Calculated properties

r2SCAN meta-GGA run on CaF2 (Fm-3m) finished: electron density of states mass = 0.57 m_e, effective density of conduction states at 300 K = 1.1e+19 per cm³, distance to the next conduction band = 1.90 eV, hole mass = 2.1 m_e, hole density of states mass = 7.5 m_e, effective density of valence states at 300 K = 5.1e+20 per cm³
r2SCAN+rVV10 run on C6H12Ga4O18P6 (P-1) finished: electron density of states mass = 0.83 m_e, effective density of conduction states at 300 K = 1.9e+19 per cm³, distance to the next conduction band = 0.41 eV, hole mass = 9.2 m_e, hole density of states mass = 7.0 m_e, effective density of valence states at 300 K = 4.6e+20 per cm³